r2SCAN gives a sheet of Pb2SSe (+0.8% biaxial strain in its plane) (remark: doubtful) an electron affinity of 2.76 eV. r2SCAN gives a sheet of SnInBiTe4 (remark: doubtful) an electron affinity of 4.90 eV. r2SCAN predicts that a sheet of ScAlCl6 has an electron affinity of 4.05 eV. LDA predicts that a sheet of Ga4TeSeS2 (remark: doubtful) has an electron affinity of 4.20 eV. WC gives a sheet of WS2 (+1% biaxial strain in its plane) an electron affinity of 3.90 eV. PBEsol predicts that a sheet of Sb4SSeTe4 (-2% uniaxial strain along a shortest lattice vector) (remark: doubtful) has an electron affinity of 4.04 eV. rSCAN gives a sheet of In3GaTe4 (-1.5% uniaxial strain along a shortest lattice vector) (remark: doubtful) an electron affinity of 3.97 eV. HSE06 predicts that a sheet of W2S2SeTe (remark: doubtful) has an electron affinity of 3.94 eV. LDA gives a sheet of SnMoS4 (+1.6% biaxial strain in its plane) an electron affinity of 6.06 eV. LDA gives a sheet of Mo2S2SeTe (remark: doubtful) an electron affinity of 4.46 eV. revTPSS gives a sheet of SnInSbTe4 (remark: doubtful) an electron affinity of 4.83 eV. PBEsol predicts that a sheet of ScGeBiTe4 (+1% biaxial strain in its plane) (remark: doubtful) has an electron affinity of 4.89 eV. HSE06 gives a sheet of CoI2 (remark: doubtful: this k-mesh is coarse for a metal) an electron affinity of 3.87 eV. HSE12 predicts that a sheet of Sn2SeTe has an electron affinity of 3.42 eV. MS2 predicts that a sheet of BiSbTe3 (+4% uniaxial strain along a shortest lattice vector) has an electron affinity of 4.64 eV. PBEsol gives a sheet of Sn2HfS6 an electron affinity of 5.63 eV. LDA gives a sheet of Pb2SeTe (remark: doubtful) an electron affinity of 3.69 eV. HSE06 predicts that a sheet of Hf4ZrSe10 has an electron affinity of 4.83 eV. r2SCAN gives a sheet of Zr3S4Se2 an electron affinity of 5.23 eV. WC gives a sheet of W2S3Te (remark: doubtful) an electron affinity of 4.27 eV. LDA predicts that a sheet of CoCrS2Br2 (-1% uniaxial strain along a shortest lattice vector) has an electron affinity of 5.70 eV. optB86b-vdW gives a sheet of Pt3S2Te2Se2 (-1% biaxial strain in its plane) an electron affinity of 4.53 eV. r2SCAN predicts that a sheet of Al2TeSe (remark: doubtful) has an electron affinity of 3.70 eV. N12-SX gives a sheet of PbFI (+2% uniaxial strain in its plane, at right angles to a shortest lattice vector, other dimensions held) an electron affinity of 3.82 eV.